Computed values

We ran r²SCAN with half a core hole on an O atom (of a hydroxyl; neighbours Ga at 1.82 Å (which has 4 O), Ga at 1.97 Å (6 O); H at 0.979 Å; 0.98 Å from the defect) at interstitial H (charge +1; as a hydroxyl; nearest metals Ga at 2.3 Å, Ga at 2.4 Å, Ga at 2.5 Å, Ga at 2.5 Å and Ga at 3.1 Å) in amorphous Ga-Zn oxide (Ga:Zn = 5:1) (1 eV broadening, energy scale calibrated to ZnO's measured peak) (remark: not checked against measurements; a learned potential made the glass) and found that its peak cross-section of the O K-edge absorption (1st of 3 peaks) is 1.41 Mb, its peak cross-section of the O K-edge absorption (2nd of 3 peaks) is 0.90 Mb and its peak cross-section of the O K-edge absorption (3rd of 3 peaks) is 0.63 Mb.
When the reaction O-H* + O-Hf(C5H5)(NMe2)2* → (O)2Hf(C5H5)(NMe2)* + HNMe2 (later ligand exchange; following O-H* + HfCp(NMe2)3 → O-Hf(C5H5)(NMe2)2* + HNMe2; the grafted Hf is bonded to one O of the surface) on OH-terminated amorphous Ta2O5 (4.7 OH nm⁻²) (1.27 nm² cell) is calculated with RPBE//r²SCAN+rVV10 (remark: not checked against measurements; one patch of a glass that a learned potential made; the starting surface has a lower form), the reaction energy (to the separated products) is -0.87 eV, the reaction energy (to the separated products, at the best site found) is 0.17 eV, the reaction energy (to the adsorbed products, before desorption) is -0.94 eV and the desorption energy of the gaseous product is 0.08 eV.
When AlAs (space group F-43m) (under a constant hydrostatic pressure of 4 GPa, in tension along [111], other stresses relaxed, stress and strain counted from the hydrostatic state) is calculated with DFT (r2SCAN), the distance between the Al-As neighbours that the load stretches most (at 12.5% tensile strain) is 2.631 Å, the distance between the Al-As neighbours that the load stretches most (at 15% tensile strain) is 2.697 Å, the distance between the Al-As neighbours that the load stretches most (at 17.5% tensile strain) is 2.773 Å, the distance between the Al-As neighbours that the load stretches most (at 20% tensile strain) is 2.862 Å and the distance between the Al-As neighbours that the load stretches most (at 22.5% tensile strain) is 2.963 Å.
We ran DFT (r2SCAN) on the recoil ejection of HfF from the surface of rearranged form of amorphous HfO2 with F, then modified (O replaced by 2 F: 3.3 per nm²) (kick along the outward normal to the group HfF as a whole, which has 1 Hf-O and 5 Hf-F bonds to the surface and whose Hf lies 2.21 Å below the highest atom, 1.19 nm² cell at 0 K) (remark: a learned potential made the glass) and found that its mean Bader charge of the O bonded to it (before the kick) is -1.28 e.
We ran r²SCAN + Landauer transport on Ti at the symmetric Σ5 (310)[001] tilt GB in W (bcc) (substituting for W, 6.3 solute atoms per nm²) (remark: this method missed its lab check on pure metals' clean boundaries; the solute hardly binds there; the solute's site lies off the boundary plane; may not be converged) and found that its specific resistance added to the clean boundary's is 0.5 fΩ m², its specific resistance is 1.63 fΩ m², its mean electron reflection probability is 58.7 % and its Landauer conductance per area is 0.3592 ×10¹⁵ S/m².
We ran r²SCAN on HSE06 geometries on Fe on Ga's site next to Ge on Ga's site in wurtzite GaN (space group P63mc) (charge 0, spin 2, about C1 symmetry, nucleus: Ga with 4 N at 1.92 to 1.96 Å, 3.15 Å from the atom with the most spin, the lower in isotropic coupling's size of 2 such) and found that its quadrupole coupling eQVzz/h of ⁶⁹Ga is -8.41 MHz and its net spin on the atom (in its Voronoi cell) is 0.010 electrons.
We ran HSE06 on r²SCAN+rVV10 geometries on GaN in the flat-layer P6_3/mmc-type hexagonal structure (planarity imposed), with Mg on 8.33% and Hf on 8.33% of cation sites (clamped to the wurtzite phase's (0001) plane at +2% biaxial strain, one quasi-random Ga40Mg4Hf4N48 cell) (remark: this method missed its lab check) and found that its calculated band gap (counting any defect levels) is 2.68 eV.
We ran r²SCAN+rVV10 on the CO/β-Si3N4(10-10) adsorption system, bare surface (coverage 0.76 per nm², intact) (remark: a bond of the surface opens) and found that its deformation energy of the surface is 1.86 eV, its deformation energy of the adsorbate is 0.21 eV, its interaction energy of the deformed adsorbate and surface is -3.62 eV, its nonlocal dispersion term of the adsorption energy is -0.12 eV, its zero-point energy change on adsorption is 0.14 eV and its highest harmonic wavenumber of the adsorbate is 1814 cm-1.
We ran r²SCAN with half a core hole on an O atom (neighbours Ga at 1.87 Å (which has 4 O), Zn at 1.97 Å (4 O), Zn at 2.00 Å (4 O), Zn at 2.17 Å (4 O)) in amorphous Ga-Zn oxide (Ga:Zn = 1:2) (defect-free, quenched sample 1, 1 eV broadening, energy scale calibrated to ZnO's measured peak) (remark: such values missed their lab check; a learned potential made the glass) and found that its onset of the O K-edge absorption (where the cross-section reaches 0.25 Mb) is 532.45 eV, its centroid of the O K-edge absorption (over 528 to 548 eV) is 538.96 eV, its peak energy of the O K-edge absorption (1st of 3 peaks) is 534.9 eV, its peak energy of the O K-edge absorption (2nd of 3 peaks) is 538.4 eV and its peak energy of the O K-edge absorption (3rd of 3 peaks) is 542.9 eV.
We ran DFT (r2SCAN) on H interstitial in amorphous In-Ga-Zn-O (In:Ga:Zn = 1:1:4) (156-atom sample no. 1, Fermi level at the conduction band minimum, against ½H2) (remark: a learned potential made the glass; the activation energy is too high, to judge by measurements) and found that its lowest formation energy plus long-range migration barrier (charge +1) is -0.01 eV.
When interstitial As (As_i) in trigonal tellurium (space group P3_121, trigonal) is calculated with DD-RSH-CAM (remark: an unsure finite-size correction; a lower state may be missing; spin-orbit coupling matters here, and is left out; a charge may not be stable; this method missed its lab check), the transition level above valence band (+3/+1) is 0.00 eV, the transition level below conduction band (+3/+1) is 0.41 eV, the transition level below conduction band (+1/0) is 0.14 eV and the transition level below conduction band (0/-1) is 0.12 eV.
When a substitutional Ba impurity at the Ga site (BaGa) in ordered Ga0.25Al0.75P (space group P-43m, cubic) (an ordered alloy) is calculated with hybrid DFT (HSE06), the distance from the Ba atom to its nearest neighbour, P (charge +1) is 2.86 Å, the displacement of the Ba atom from the lattice site (charge +1) is 0.76 Å, the distance from the Ba atom to its nearest neighbour, P (charge 0) is 2.85 Å, the displacement of the Ba atom from the lattice site (charge 0) is 0.66 Å, the distance from the Ba atom to its nearest neighbour, P (charge -1) is 2.88 Å and the displacement of the Ba atom from the lattice site (charge -1) is 0.35 Å.